Calculated properties

[DFT-r2SCAN] BaPtSn in C2/m: N(EF) = 0.44 per eV per atom
[r2SCAN+U] Ba2Cr3O8Y in P4/mmm: N(EF) = 0.12 per eV per atom
[DFT-r2SCAN] Hf3ZrRh2 in P4/mmm: N(EF) = 0.69 per eV per atom
[DFT-r2SCAN] Ti4CSb2 in Pbam: N(EF) = 0.68 per eV per atom
[DFT-r2SCAN] Au3LaNi2 in Imm2: N(EF) = 0.25 per eV per atom
[DFT-r2SCAN] La2S4Y3 in C2/m: N(EF) = 0.53 per eV per atom
[DFT-r2SCAN] O6PbTc2 in R-3m: N(EF) = 0.19 per eV per atom
[DFT-r2SCAN] Au2BaZn3 in P6/mmm: N(EF) = 0.45 per eV per atom
[DFT-r2SCAN] Ag5Cu2La4 in P2/m: N(EF) = 0.73 per eV per atom
[r2SCAN+rVV10] Ba2PSb2Sn2 in C2/m: N(EF) = 0.27 per eV per atom
[r2SCAN+rVV10] I6InU in C2/m: N(EF) = 0.29 per eV per atom
[DFT-r2SCAN] Ag2Se6Sn3 in C2/m: N(EF) = 0.26 per eV per atom
[DFT-r2SCAN] Nb7Pt in R-3m: N(EF) = 0.58 per eV per atom
[DFT-r2SCAN] In2La6Y in C2/m: N(EF) = 0.90 per eV per atom
[DFT-r2SCAN] LiCa2Pd3 in R-3m: N(EF) = 0.38 per eV per atom
[DFT-r2SCAN] AlNi12Pt3 in P4/mmm: N(EF) = 1.12 per eV per atom
[DFT-r2SCAN] MoPtTi2 in Fm-3m: N(EF) = 0.35 per eV per atom
[DFT-r2SCAN] AlMgSr in Imma: N(EF) = 0.59 per eV per atom
[DFT-r2SCAN] FeSc2 in I4/mmm: N(EF) = 0.28 per eV per atom
[DFT-r2SCAN] AuPt3Si4Sr2 in P-4m2: N(EF) = 0.38 per eV per atom
[r2SCAN+rVV10] Bi2Eu in Cmcm: N(EF) = 0.48 per eV per atom
[DFT-r2SCAN] Ca2Pd5Au5 in Pmmm: N(EF) = 0.34 per eV per atom
[DFT-r2SCAN] GdZn3 in Cmcm: N(EF) = 0.51 per eV per atom
[DFT-r2SCAN] Al6LaSc in P-6m2: N(EF) = 0.38 per eV per atom
[DFT-r2SCAN] B10Gd3Ni19 in C2/m: N(EF) = 0.52 per eV per atom
[DFT-r2SCAN] GaMg2Zn in Amm2: N(EF) = 0.27 per eV per atom
[DFT-r2SCAN] Co2Eu3In15 in P4/mbm: N(EF) = 0.43 per eV per atom
[DFT-r2SCAN] Ga21Ni10Y4 in C2/m: N(EF) = 0.28 per eV per atom
[DFT-r2SCAN] Ba2CuAu3Al4 in P-4m2: N(EF) = 0.61 per eV per atom
[DFT-r2SCAN] CoMnNi14 in Amm2: N(EF) = 1.03 per eV per atom
[DFT-r2SCAN] OsPr3 in Pnma: N(EF) = 0.93 per eV per atom
[DFT-r2SCAN] CoFeScZr in F-43m: N(EF) = 0.33 per eV per atom